Computed values

[r2SCAN+U] Ti2TaO6 [C2/m]: equilibrium crystal shape (ECS) elongation = 1.05, dominant facet family's share of the equilibrium crystal shape (ECS) area = 26 %, area-weighted mean surface energy from the Wulff construction = 1.11 J/m², nanoparticle formation energy (size 5 nm) = -3.116 eV per atom
[r2SCAN+rVV10, against HSE06's band edges] MgHgO2 [R-3m], Li on Mg's site: dopant acceptor level above the VBM = 0.74 eV, ionization energy of the deepest defect level, measured from the nearer band edge = 0.74 eV
[r2SCAN, averaged at 300 K, over all directions] Tl4Sr8AlNb10ReO40 [P4/m]: direction-averaged hole mass = 7.47 m0
[DFT-PBEsol] SmThGe2 [Cmcm]: ΔH_f = -0.82 eV per atom
[DFT-r2SCAN] Ca3Ga2Te2O12 [I-42d]: bulk modulus B_0 = 111 GPa
[DFT-r2SCAN] MgPt [P6_3/mmc]: mass per unit volume = 9.70 g/cm^3, formation energy with respect to competing phases = 259 meV per atom, cohesive energy per atom = 4.35 eV per atom, total DOS at the Fermi energy = 0.24 per eV per atom
[r2SCANh] Li2BaGe2N4 [P4/m]: net magnetic moment μ = 0.00 μB/atom
[DFT-r2SCAN] Fe2BeB2 [P4/mbm]: mass per unit volume = 6.04 g/cm^3, formation energy with respect to competing phases = -66 meV per atom, cohesive energy per atom = 5.41 eV per atom, total DOS at the Fermi energy = 0.26 per eV per atom
[HSE06+D3] (NO2)8Ag(PF6)7F6 [Cmmm]: theoretical energy gap = 3.44 eV
[DFT-r2SCAN] LaTa2Ru3 [P4/mmm]: bulk modulus B_0 = 174 GPa
[DFT-r2SCAN] ScZr3C3Br2 [P2_1/m]: mass per unit volume = 5.56 g/cm^3, formation energy with respect to competing phases = -1 meV per atom, cohesive energy per atom = 6.46 eV per atom, total DOS at the Fermi energy = 0.11 per eV per atom
[r2SCAN+rVV10] hafnium silicon selenide [I4/mmm]: net magnetic moment μ = 0.00 μB/atom